DFT results

- Cd4Cu in No. 139, at the lattice parameters of Au4Cu: DFT-r2SCAN mean NN distance 2.746 Å, average Cd-site bond length (12 nearest neighbors) 2.882 Å
- Li2SnO3 in Cmmm, +2.4% uniaxial strain along [100], other dimensions held: DFT-HSE06 mean NN distance 2.002 Å, minimum first-shell distance around O 1.957 Å, distance from O to its farthest first-shell neighbor 2.140 Å
- Li2SiSSe2 in No. 36, at the lattice parameters of Li2GeSSe2: DFT-HSE06 mean NN distance 2.331 Å, average Si-site bond length (4 nearest neighbors) 2.227 Å
- red lead in No. 14, at the lattice parameters of Sn3O4: rVV10 mean NN distance 2.204 Å, average distance from the Pb site to the atoms in its nearest-neighbour shell 2.228 Å